Calculated properties

According to r2SCAN ΔSCF, an In atom (with a share of the trapped electrons; neighbours O at 2.08, 2.13 and 2.29 Å; nearest metal In at 3.08 Å; 1.74 Å from the defect) at an O vacancy (charge 0; the missing O was bonded to 2 In and 1 Ga; nearest metals In at 1.7 Å, In at 2.1 Å, Ga at 2.4 Å, Ga at 3.1 Å and Ga at 3.4 Å) in a-InGaZnO4 model prepared by cooling at 270 K/ps (remark: not checked against measurements; a learned potential made the glass; the structure isn't a minimum in HSE06) has an In 3d XPS binding energy shift vs. the mean over In atoms in the defect-free film of -0.65 eV.